Relaxed structures from a DFT study of Ti on Hf's site in a stack of monoclinic HfO2(010) between Mo(110) electrodes with 5.6 more O per nm²

They can include metastable forms and reference structures, such as a clean host or a free molecule. Learned potentials proposed many of the starting structures, and made any amorphous part.

A periodic cell (Hf55Mo75O124Ti, net moment 0.5 μB), relaxed in r2SCAN:
255
Lattice="10.59 0 0 -1.6816 10.0883 0 -0.1836 -0.7258 30.254" pbc="T T T"
Mo 4.979 2.488 0.044
Mo 7.862 5.642 0.002
Mo 8.123 8.346 0.049
Mo 7.562 0.494 0.097
Mo 7.635 3.088 0.084
Mo -0.204 3.831 0.12
Mo -0.064 6.457 0.069
Mo 0.203 9.109 0.105
Mo 6.178 1.387 2.145
Mo 3.752 3.438 2.132
Mo 3.994 6.123 2.12
Mo 4.226 8.789 2.113
Mo 6.989 9.495 2.145
Mo 0.774 0.043 2.153
Mo 3.483 0.723 2.165
Mo 8.96 2.093 2.236
Mo 1.025 2.716 2.171
Mo 6.449 4.108 2.24
Mo 9.134 4.776 2.241
Mo 1.296 5.448 2.217
Mo 6.664 6.787 2.207
Mo -1.178 7.422 2.218
Mo 1.528 8.102 2.203
Mo 7.417 0.41 4.383
Mo 10.114 1.071 4.395
Mo 2.254 1.751 4.38
Mo 4.95 2.421 4.369
Mo 7.666 3.101 4.386
Mo -0.198 3.769 4.429
Mo 2.516 4.46 4.383
Mo 5.194 5.108 4.4
Mo 7.928 5.782 4.431
Mo 0.05 6.447 4.435
Mo 2.776 7.143 4.401
Mo 5.481 7.799 4.386
Mo 8.198 8.477 4.425
Mo 0.306 9.137 4.415
Mo 3.029 9.813 4.363
Mo 6.208 1.388 6.515
Mo 1.067 2.771 6.544
Mo 0.777 0.04 6.65
Mo 3.503 0.752 6.587
Mo 8.922 2.068 6.61
Mo 3.733 3.443 6.644
Mo 6.409 4.094 6.565
Mo 9.171 4.778 6.629
Mo 6.679 6.78 6.619
Mo 1.529 8.139 6.625
Mo 4.253 8.819 6.612
Mo 6.962 9.449 6.625
Mo 1.276 5.465 6.664
Mo 3.972 6.134 6.659
Mo -1.193 7.432 6.684
Mo 3.067 9.843 8.643
Mo 10.208 1.298 8.68
Mo 5.032 2.371 8.722
Mo 7.584 2.947 8.7
Mo 7.867 5.636 8.742
Mo 0.266 9.198 8.735
Mo 7.413 0.396 8.839
Mo 2.251 1.733 8.792
Mo 2.416 4.314 8.825
Mo 5.281 5.114 8.842
Mo -0.2 3.908 8.866
Mo 0.08 6.549 8.95
Mo 2.705 7.236 8.89
Mo 5.459 7.773 8.857
Mo 8.008 8.436 8.909
O 9.328 0.092 9.986
O 3.553 5.456 10.067
O 9.421 5.425 10.214
O -0.911 8.142 10.216
O -0.25 2.534 10.544
O 2.388 2.909 10.544
O 4.072 7.912 10.534
O 2.138 0.259 10.623
O 6.523 5.264 10.61
O 1.376 7.109 10.649
O 6.809 7.858 10.584
O 4.999 2.779 10.694
O 7.752 2.939 10.692
O 7.019 0.359 10.933
Hf 8.798 1.413 11.549
Hf 3.642 1.481 11.525
Hf 8.044 6.419 11.553
Hf 2.925 6.443 11.757
Hf 0.297 8.68 11.908
Hf 0.965 3.429 11.981
Hf 6.326 3.626 11.999
Hf 5.474 8.737 11.994
O 2.073 9.711 12.489
O 2.611 4.68 12.637
O 7.196 9.778 12.695
O 7.963 4.793 12.752
O -1.177 7.358 12.877
O -0.413 2.239 13.059
O 2.251 2.189 13.055
O 4.888 2.29 13.122
O 6.762 7.299 13.127
O 4.125 7.382 13.099
O 7.547 2.288 13.159
O 1.491 7.352 13.172
O 0.065 4.745 13.318
O 5.297 4.821 13.352
O -0.648 9.757 13.402
O 6.294 -0.306 13.564
Hf 3.676 3.692 14.14
Hf 8.974 3.681 14.138
Hf 8.171 8.703 14.093
Hf 2.87 8.77 14.178
Hf 0.16 6.434 14.545
Hf 0.974 1.358 14.595
Hf 6.268 1.434 14.61
Hf 5.47 6.463 14.603
O 9.851 0.336 15.237
O 4.495 0.399 15.238
O 3.707 5.421 15.237
O 9.034 5.4 15.242
O 2.397 2.791 15.582
O 7.708 2.813 15.641
O -1.044 7.83 15.634
O 1.592 7.858 15.648
O 6.89 7.857 15.621
O -0.237 2.801 15.68
O 5.04 2.841 15.716
O 4.236 7.854 15.712
O 1.079 5.395 16.012
O 6.374 5.38 16.047
O 1.885 0.359 16.088
O 7.176 0.386 16.109
Hf 8.926 1.419 16.741
Hf 2.806 6.47 16.738
Hf 8.092 6.452 16.718
Hf 3.63 1.443 16.758
Hf 6.352 3.637 17.209
Hf 1.048 3.678 17.155
Hf 0.222 8.698 17.153
Hf 5.516 8.742 17.184
O 3.639 -0.316 17.825
O 8.95 -0.325 17.819
O 2.794 4.719 17.816
O 8.084 4.72 17.828
O -0.37 2.284 18.199
O 4.923 2.279 18.216
O -1.209 7.334 18.176
O 4.085 7.362 18.218
O 2.269 2.292 18.273
O 7.565 2.258 18.313
O 1.44 7.322 18.281
O 6.735 7.327 18.277
O 0.142 4.729 18.636
O 5.435 4.746 18.648
O 1.007 -0.329 18.665
O 6.297 -0.27 18.684
Hf 3.729 3.672 19.318
Hf 8.979 3.664 19.312
Hf 8.167 8.721 19.309
Hf 2.875 8.754 19.318
Hf 0.997 1.409 19.744
Hf 0.155 6.452 19.745
Hf 5.443 6.474 19.748
Ti 6.276 1.358 19.777
O 4.593 0.386 20.418
O 9.856 0.367 20.414
O 3.709 5.42 20.415
O 8.995 5.426 20.394
O 2.435 2.807 20.796
O 5.089 2.789 20.842
O 7.722 2.833 20.796
O 1.588 7.87 20.79
O 6.871 7.878 20.784
O -0.218 2.813 20.853
O -1.06 7.853 20.864
O 4.227 7.857 20.889
O 1.929 0.372 21.239
O 7.178 0.41 21.209
O 1.068 5.415 21.238
O 6.353 5.43 21.234
Hf 3.668 1.424 21.887
Hf 8.929 1.448 21.873
Hf 2.8 6.479 21.907
Hf 8.088 6.479 21.888
Hf 1.071 3.66 22.326
Hf 6.358 3.668 22.285
Hf 0.231 8.723 22.328
Hf 5.498 8.749 22.329
O 3.641 -0.298 23.037
O 8.916 -0.283 23.007
O 2.799 4.737 22.998
O 8.094 4.745 22.967
O -0.354 2.279 23.367
O 4.926 2.292 23.366
O 7.575 2.296 23.422
O 1.43 7.339 23.43
O -1.218 7.357 23.383
O 4.066 7.356 23.426
O 6.715 7.351 23.427
O 2.289 2.291 23.479
O 1.02 -0.304 23.843
O 6.257 -0.292 23.815
O 0.16 4.732 23.802
O 5.444 4.73 23.815
Hf 8.999 3.699 24.439
Hf 3.704 3.688 24.468
Hf 2.869 8.771 24.522
Hf 8.173 8.765 24.452
Hf 6.272 1.457 24.901
Hf 0.161 6.443 24.895
Hf 5.454 6.452 24.914
Hf 1.028 1.405 24.973
O 3.73 5.368 25.63
O 9.008 5.428 25.568
O 9.95 0.324 25.683
O 4.609 0.368 25.734
O 7.683 2.879 25.89
O 1.599 7.81 25.919
O 6.932 7.876 25.904
O -0.265 2.816 25.977
O 5.079 2.83 26.008
O 2.378 2.884 25.998
O -1.024 7.858 26.085
O 4.254 7.779 26.182
O 7.296 0.346 26.262
O 1.031 5.417 26.43
O 6.399 5.483 26.411
O 2.087 0.369 26.469
Hf 8.884 1.523 27.03
Hf 3.685 1.672 27.142
Hf 2.786 6.375 27.113
Hf 8.156 6.507 27.107
Hf 0.298 8.658 27.416
Hf 5.685 8.764 27.362
Hf 6.421 3.745 27.502
Hf 0.887 3.615 27.559
O 8.078 4.841 28.227
O 7.396 2.195 28.322
O 8.707 -0.087 28.388
O -0.454 2.249 28.483
O 2.171 2.349 28.518
O 4.73 3.063 28.502
O 2.144 4.947 28.533
O 6.802 7.389 28.484
O 1.963 7.804 28.453
O -0.893 7.212 28.659
O 3.942 0.486 28.841
O 4.215 6.07 28.83
O 1.109 -0.272 28.926
O 4.499 8.795 29.028
Mo 9.927 0.38 30.071
Mo 2.128 1.008 30.201
Mo 2.181 3.667 30.228
Mo 5.017 4.467 30.167
Mo 2.484 6.347 30.161
Mo 5.395 7.075 30.17
Mo 2.67 9.002 30.187

A periodic cell (Hf55Mo75O124Ti, net moment 0.4 μB), relaxed in r2SCAN:
255
Lattice="10.59 0 0 -1.6816 10.0883 0 -0.1836 -0.7258 30.254" pbc="T T T"
Mo 4.98 2.49 0.045
Mo 7.861 5.644 0.004
Mo 7.564 0.496 0.097
Mo 7.635 3.089 0.085
Mo -0.205 3.833 0.12
Mo -0.065 6.459 0.068
Mo 8.121 8.348 0.052
Mo 0.201 9.111 0.106
Mo 6.179 1.389 2.146
Mo 3.752 3.44 2.134
Mo 3.994 6.124 2.121
Mo 4.226 8.79 2.114
Mo 6.989 9.497 2.146
Mo 0.774 0.045 2.153
Mo 3.483 0.724 2.167
Mo 8.961 2.094 2.237
Mo 1.025 2.718 2.172
Mo 6.449 4.109 2.241
Mo 9.135 4.778 2.242
Mo 1.297 5.449 2.217
Mo 6.664 6.788 2.209
Mo -1.178 7.423 2.219
Mo 1.528 8.103 2.204
Mo 7.417 0.411 4.384
Mo 10.114 1.073 4.396
Mo 2.254 1.752 4.38
Mo 4.95 2.422 4.37
Mo 7.666 3.103 4.386
Mo -0.198 3.77 4.43
Mo 2.516 4.462 4.384
Mo 5.194 5.109 4.402
Mo 7.929 5.783 4.431
Mo 0.05 6.449 4.436
Mo 2.776 7.144 4.402
Mo 5.481 7.801 4.387
Mo 8.198 8.478 4.426
Mo 0.307 9.138 4.415
Mo 3.029 9.814 4.364
Mo 6.208 1.389 6.516
Mo 1.067 2.772 6.545
Mo 3.503 0.753 6.588
Mo 8.922 2.069 6.611
Mo 3.733 3.444 6.645
Mo 6.409 4.095 6.566
Mo 9.172 4.779 6.63
Mo 6.68 6.782 6.62
Mo 1.53 8.141 6.626
Mo 4.253 8.82 6.612
Mo 6.963 9.45 6.626
Mo 0.778 0.04 6.651
Mo 1.277 5.466 6.665
Mo 3.972 6.136 6.66
Mo -1.193 7.433 6.686
Mo 3.067 9.845 8.644
Mo 10.209 1.3 8.681
Mo 5.032 2.373 8.723
Mo 7.584 2.949 8.7
Mo 7.866 5.636 8.744
Mo 0.265 9.198 8.737
Mo 7.413 0.395 8.84
Mo 2.251 1.734 8.793
Mo 2.416 4.314 8.826
Mo 5.281 5.112 8.842
Mo -0.199 3.909 8.867
Mo 2.706 7.237 8.891
Mo 5.46 7.778 8.858
Mo 8.009 8.437 8.91
Mo 0.081 6.55 8.951
O 9.33 0.094 9.987
O 3.554 5.456 10.067
O 9.422 5.425 10.215
O -0.912 8.141 10.22
O -0.249 2.535 10.546
O 2.389 2.91 10.545
O 4.074 7.911 10.537
O 2.139 0.258 10.624
O 6.525 5.266 10.61
O 6.811 7.859 10.586
O 5 2.779 10.696
O 7.753 2.939 10.693
O 1.377 7.109 10.652
O 7.02 0.359 10.934
Hf 3.643 1.481 11.525
Hf 8.799 1.414 11.55
Hf 8.047 6.421 11.553
Hf 2.927 6.443 11.758
Hf 0.299 8.68 11.909
Hf 0.966 3.429 11.983
Hf 6.327 3.628 12
Hf 5.476 8.737 11.995
O 2.074 9.711 12.491
O 2.613 4.68 12.639
O 7.197 9.78 12.697
O 7.965 4.795 12.753
O -1.175 7.358 12.88
O -0.412 2.24 13.061
O 2.252 2.19 13.057
O 4.889 2.29 13.124
O 6.763 7.3 13.129
O 4.126 7.382 13.101
O 7.548 2.29 13.161
O 1.492 7.352 13.174
O 0.067 4.746 13.32
O 5.298 4.821 13.354
O -0.647 9.757 13.404
O 6.295 -0.305 13.566
Hf 3.678 3.692 14.142
Hf 8.975 3.682 14.139
Hf 8.172 8.704 14.095
Hf 2.871 8.77 14.179
Hf 0.161 6.435 14.546
Hf 0.975 1.359 14.597
Hf 6.269 1.435 14.611
Hf 5.472 6.463 14.604
O 9.852 0.337 15.24
O 4.496 0.4 15.239
O 3.708 5.421 15.238
O 9.035 5.401 15.244
O 2.399 2.792 15.584
O 7.71 2.814 15.643
O -1.043 7.83 15.636
O 1.593 7.859 15.649
O 6.891 7.858 15.624
O -0.235 2.802 15.681
O 5.042 2.842 15.718
O 4.238 7.855 15.713
O 1.081 5.396 16.014
O 6.375 5.381 16.048
O 1.886 0.359 16.089
O 7.176 0.387 16.112
Hf 8.928 1.42 16.742
Hf 2.807 6.47 16.739
Hf 8.094 6.452 16.72
Hf 3.631 1.443 16.759
Hf 6.354 3.637 17.211
Hf 1.05 3.679 17.157
Hf 0.223 8.699 17.154
Hf 5.518 8.742 17.184
O 3.641 -0.316 17.826
O 8.951 -0.324 17.82
O 2.796 4.72 17.818
O 8.085 4.721 17.83
O -0.368 2.284 18.2
O 4.926 2.277 18.218
O -1.208 7.335 18.178
O 4.087 7.364 18.219
O 2.271 2.293 18.274
O 7.566 2.259 18.315
O 1.441 7.322 18.283
O 6.736 7.328 18.279
O 0.144 4.73 18.637
O 5.436 4.746 18.65
O 1.009 -0.329 18.666
O 6.299 -0.268 18.687
Hf 3.73 3.672 19.32
Hf 8.98 3.664 19.315
Hf 8.168 8.722 19.311
Hf 2.875 8.752 19.319
Hf 0.999 1.41 19.745
Hf 0.156 6.452 19.747
Hf 5.444 6.474 19.75
Ti 6.276 1.352 19.776
O 4.594 0.386 20.418
O 9.857 0.368 20.416
O 3.71 5.421 20.416
O 8.996 5.427 20.395
O 2.436 2.808 20.797
O 5.09 2.79 20.844
O 7.724 2.836 20.798
O 1.589 7.87 20.791
O 6.871 7.879 20.785
O -0.216 2.814 20.855
O -1.059 7.854 20.866
O 4.228 7.859 20.89
O 1.931 0.372 21.24
O 7.177 0.413 21.211
O 1.068 5.416 21.239
O 6.354 5.431 21.236
Hf 3.669 1.425 21.889
Hf 8.929 1.45 21.874
Hf 2.801 6.479 21.908
Hf 8.088 6.48 21.889
Hf 1.071 3.661 22.328
Hf 6.359 3.668 22.286
Hf 0.232 8.724 22.331
Hf 5.499 8.749 22.331
O 3.642 -0.298 23.038
O 8.917 -0.282 23.008
O 2.8 4.738 23
O 8.095 4.746 22.97
O -0.353 2.281 23.369
O 4.927 2.292 23.368
O 7.576 2.298 23.423
O 1.431 7.34 23.431
O -1.217 7.357 23.384
O 4.068 7.357 23.426
O 6.715 7.353 23.428
O 2.29 2.292 23.479
O 1.021 -0.302 23.845
O 6.258 -0.291 23.816
O 0.161 4.733 23.804
O 5.445 4.731 23.816
Hf 8.999 3.701 24.441
Hf 3.704 3.688 24.469
Hf 2.871 8.771 24.523
Hf 8.174 8.767 24.453
Hf 6.274 1.458 24.902
Hf 0.162 6.444 24.897
Hf 5.456 6.452 24.916
Hf 1.029 1.406 24.975
O 3.732 5.369 25.631
O 9.01 5.429 25.57
O 9.951 0.325 25.684
O 4.61 0.368 25.735
O 7.684 2.88 25.891
O 1.601 7.81 25.919
O 6.934 7.876 25.905
O -0.265 2.818 25.981
O 5.08 2.831 26.009
O 2.38 2.884 25.998
O -1.022 7.859 26.086
O 4.256 7.78 26.182
O 7.297 0.346 26.263
O 1.033 5.417 26.432
O 6.401 5.484 26.412
O 2.088 0.369 26.47
Hf 8.884 1.524 27.032
Hf 3.685 1.673 27.143
Hf 2.787 6.375 27.114
Hf 8.158 6.509 27.11
Hf 0.3 8.659 27.417
Hf 5.686 8.764 27.362
Hf 6.421 3.747 27.503
Hf 0.885 3.616 27.564
O 8.079 4.842 28.229
O 7.396 2.196 28.323
O 8.706 -0.086 28.389
O -0.452 2.242 28.487
O 2.171 2.35 28.519
O 4.73 3.065 28.503
O 2.146 4.947 28.534
O 6.804 7.39 28.485
O 1.967 7.806 28.453
O -0.888 7.211 28.657
O 3.941 0.488 28.842
O 4.217 6.07 28.831
O 1.11 -0.272 28.926
O 4.501 8.796 29.029
Mo 9.928 0.384 30.07
Mo 2.13 1.008 30.201
Mo 2.182 3.669 30.229
Mo 5.017 4.468 30.168
Mo 2.485 6.348 30.163
Mo 5.394 7.076 30.172
Mo 2.67 9.003 30.188

A periodic cell (Hf55Mo75O124Ti, net moment 1 μB), relaxed in HSE06:
255
Lattice="10.59 0 0 -1.6816 10.0883 0 -0.1836 -0.7258 30.254" pbc="T T T"
Mo 7.867 5.656 0.03
Mo 7.6 0.503 0.113
Mo 4.985 2.5 0.078
Mo 7.643 3.089 0.107
Mo -0.053 6.48 0.099
Mo 8.119 8.323 0.069
Mo 0.208 9.125 0.14
Mo -0.164 3.833 0.152
Mo 3.765 3.442 2.141
Mo 4.012 6.121 2.132
Mo 4.231 8.793 2.124
Mo 7.005 9.498 2.147
Mo 0.788 0.043 2.157
Mo 3.496 0.725 2.181
Mo 6.188 1.39 2.157
Mo 8.975 2.091 2.248
Mo 1.031 2.716 2.192
Mo 9.15 4.776 2.244
Mo 1.311 5.454 2.236
Mo 6.671 6.787 2.229
Mo -1.161 7.416 2.225
Mo 1.54 8.099 2.219
Mo 6.47 4.104 2.256
Mo 7.425 0.412 4.391
Mo 10.116 1.074 4.397
Mo 2.263 1.754 4.389
Mo 4.964 2.423 4.372
Mo 7.678 3.11 4.381
Mo -0.187 3.765 4.431
Mo 2.526 4.466 4.386
Mo 5.202 5.104 4.403
Mo 7.943 5.781 4.429
Mo 0.058 6.445 4.434
Mo 2.792 7.152 4.406
Mo 5.496 7.798 4.384
Mo 8.214 8.481 4.429
Mo 0.315 9.135 4.416
Mo 3.041 9.812 4.36
Mo 6.222 1.389 6.501
Mo 1.08 2.766 6.535
Mo 3.522 0.753 6.584
Mo 8.934 2.074 6.605
Mo 3.748 3.44 6.641
Mo 6.422 4.095 6.56
Mo 9.184 4.783 6.625
Mo 1.297 5.458 6.641
Mo 3.988 6.13 6.65
Mo 6.688 6.78 6.598
Mo 1.543 8.143 6.617
Mo 4.259 8.828 6.615
Mo 6.972 9.446 6.62
Mo 0.789 0.042 6.652
Mo -1.18 7.433 6.667
Mo 3.094 9.842 8.623
Mo 10.197 1.311 8.662
Mo 5.051 2.368 8.704
Mo 7.585 2.941 8.691
Mo 7.879 5.641 8.718
Mo 0.282 9.204 8.701
Mo 7.447 0.418 8.812
Mo 2.265 1.742 8.769
Mo -0.192 3.913 8.835
Mo 2.433 4.315 8.794
Mo 5.292 5.124 8.824
Mo 5.484 7.75 8.844
Mo 0.091 6.569 8.929
Mo 2.708 7.228 8.866
Mo 8.008 8.432 8.884
O 9.325 0.083 9.942
O 3.559 5.471 10.026
O -0.88 8.146 10.143
O 9.427 5.441 10.162
O -0.254 2.537 10.508
O 2.383 2.919 10.511
O 4.069 7.933 10.47
O 6.807 7.857 10.55
O 2.15 0.262 10.581
O 6.536 5.265 10.564
O 1.385 7.103 10.609
O 4.994 2.778 10.663
O 7.745 2.946 10.67
O 7.035 0.36 10.889
Hf 8.794 1.419 11.519
Hf 3.628 1.494 11.505
Hf 8.033 6.414 11.538
Hf 2.924 6.444 11.731
Hf 0.3 8.69 11.88
Hf 0.959 3.439 11.955
Hf 6.319 3.626 11.978
Hf 5.478 8.751 11.966
O 2.057 9.723 12.47
O 2.604 4.688 12.61
O 8.87 -0.304 12.666
O 7.951 4.794 12.728
O -1.182 7.374 12.831
O 2.244 2.205 13.028
O -0.417 2.253 13.029
O 4.883 2.303 13.094
O 7.542 2.296 13.13
O 6.757 7.309 13.093
O 1.488 7.362 13.141
O 4.124 7.393 13.058
O 0.058 4.751 13.293
O 5.287 4.829 13.322
O -0.653 9.764 13.367
O 6.28 -0.299 13.528
Hf 3.679 3.698 14.132
Hf 8.974 3.684 14.124
Hf 8.173 8.711 14.075
Hf 2.871 8.773 14.162
Hf 0.163 6.432 14.534
Hf 0.97 1.358 14.58
Hf 6.269 1.435 14.595
Hf 5.47 6.465 14.586
O 9.859 0.337 15.214
O 4.506 0.398 15.227
O 3.712 5.425 15.221
O 9.039 5.405 15.223
O 2.398 2.787 15.567
O 7.708 2.814 15.612
O -1.041 7.827 15.611
O 6.895 7.847 15.591
O 1.592 7.85 15.629
O -0.238 2.797 15.665
O 5.043 2.839 15.691
O 4.236 7.851 15.689
O 1.082 5.393 15.997
O 6.378 5.384 16.027
O 1.889 0.359 16.066
O 7.19 0.386 16.078
Hf 8.921 1.426 16.738
Hf 2.802 6.467 16.736
Hf 8.088 6.457 16.709
Hf 3.627 1.443 16.75
Hf 0.22 8.705 17.148
Hf 6.356 3.646 17.203
Hf 1.049 3.681 17.155
Hf 5.508 8.749 17.177
O 3.621 -0.314 17.818
O 8.945 -0.323 17.807
O 2.784 4.719 17.811
O 8.072 4.742 17.83
O -0.36 2.293 18.194
O 4.914 2.301 18.192
O -1.214 7.347 18.168
O 4.08 7.349 18.208
O 2.269 2.297 18.27
O 7.598 2.288 18.263
O 1.433 7.33 18.276
O 6.728 7.34 18.269
O 6.269 -0.29 18.642
O 0.132 4.734 18.631
O 5.428 4.747 18.648
O 0.999 -0.328 18.662
Hf 3.73 3.671 19.325
Hf 8.975 3.666 19.312
Hf 8.161 8.727 19.308
Hf 2.876 8.763 19.318
Hf 0.991 1.407 19.749
Hf 5.436 6.474 19.747
Ti 6.249 1.371 19.756
Hf 0.148 6.451 19.75
O 4.557 0.357 20.444
O 9.853 0.368 20.412
O 3.706 5.422 20.419
O 8.996 5.431 20.4
O 2.422 2.796 20.801
O 7.729 2.854 20.811
O 1.578 7.855 20.802
O 6.867 7.871 20.787
O -0.222 2.804 20.86
O 5.057 2.8 20.867
O -1.067 7.848 20.876
O 4.223 7.847 20.897
O 1.064 5.41 21.246
O 6.352 5.433 21.243
O 1.91 0.373 21.264
O 7.184 0.41 21.265
Hf 3.662 1.414 21.891
Hf 8.908 1.439 21.873
Hf 2.792 6.473 21.913
Hf 8.078 6.476 21.897
Hf 1.063 3.656 22.334
Hf 6.355 3.665 22.284
Hf 0.227 8.722 22.34
Hf 5.495 8.768 22.329
O 8.921 -0.286 23.03
O 2.786 4.733 23.012
O 8.081 4.751 22.994
O 3.627 -0.302 23.064
O -0.363 2.283 23.392
O 4.919 2.286 23.392
O 7.568 2.306 23.446
O -1.223 7.359 23.408
O 4.053 7.356 23.447
O 6.71 7.357 23.448
O 2.277 2.297 23.502
O 1.422 7.34 23.456
O 0.149 4.728 23.824
O 5.428 4.726 23.826
O 1.015 -0.313 23.877
O 6.252 -0.306 23.857
Hf 3.698 3.684 24.476
Hf 8.989 3.696 24.454
Hf 2.861 8.77 24.537
Hf 8.166 8.766 24.469
Hf 6.265 1.452 24.917
Hf 0.153 6.433 24.915
Hf 5.444 6.448 24.916
Hf 1.018 1.399 24.989
O 9.009 5.422 25.599
O 9.947 0.321 25.712
O 3.728 5.358 25.651
O 4.609 0.363 25.77
O 7.679 2.869 25.919
O 6.927 7.873 25.933
O -0.272 2.808 26.022
O 5.072 2.821 26.04
O 2.376 2.865 26.029
O 1.6 7.796 25.953
O -1.024 7.838 26.142
O 4.255 7.761 26.218
O 7.289 0.351 26.306
O 6.399 5.48 26.427
O 2.091 0.356 26.506
O 1.029 5.411 26.467
Hf 8.879 1.517 27.064
Hf 2.788 6.362 27.134
Hf 8.133 6.497 27.122
Hf 3.68 1.667 27.168
Hf 0.307 8.648 27.445
Hf 5.678 8.761 27.387
Hf 6.413 3.743 27.523
Hf 0.885 3.61 27.59
O 8.049 4.854 28.269
O 8.688 -0.087 28.43
O 7.416 2.224 28.362
O -0.439 2.202 28.538
O 4.737 3.055 28.544
O 6.801 7.397 28.517
O 1.992 7.792 28.492
O 2.173 2.351 28.558
O 2.169 4.933 28.558
O -0.883 7.219 28.747
O 3.925 0.498 28.909
O 4.226 6.055 28.89
O 1.139 -0.277 28.968
O 4.519 8.787 29.083
Mo 9.937 0.404 30.077
Mo 2.159 1.013 30.215
Mo 2.164 3.669 30.238
Mo 5.022 4.489 30.2
Mo 2.483 6.354 30.169
Mo 5.414 7.077 30.194
Mo 2.681 9.002 30.216
